First-principles data

## W$_{4}$SeS$_{2}$Te$_{5}$ (Cm, no. 8)
optPBE-vdW results
remark: doubtful: it includes the strain energy of another functional's geometry
mixing enthalpy with respect to Cm W$_{4}$Se$_{3}$Te$_{5}$ and Cm W$_{4}$S$_{3}$Te$_{5}$: 1.001 meV atom⁻¹